low-density a-InGaZnO4 (ρ = 4.75 g/cm³), O atom (neighbours Zn at 2.10 Å (which has 4 O), In at 2.15 Å (5 O), In at 2.16 Å (3 O), In at 2.36 Å (6 O); 2.87 Å from the defect) at an O vacancy (charge +1; the missing O was bonded to 2 In and 1 Zn; nearest metals In at 2.0 Å, In at 2.5 Å, Zn at 2.7 Å, Ga at 3.3 Å and In at 3.6 Å)
functional: DFT (r2SCAN)
remark: a learned potential made the glass; this form is never the stable one in HSE06
integrated s spin density within the atom's PAW sphere: 0.006 electrons
p-projected spin density integrated over the atomic PAW sphere: 0.069 electrons